DFT results

Calculations on monoclinic CoFePd<sub>4</sub>Pt<sub>3</sub> in Cm, No. 8 with DFT-r2SCAN (remark: doubtful: it includes the strain energy of another functional's geometry) yield a ΔH<sub>mix</sub> relative to FePd<sub>4</sub>Pt<sub>4</sub> (C2/m) and FePd<sub>4</sub>Co<sub>4</sub> (C2/m) of -15.76 meV atom⁻¹.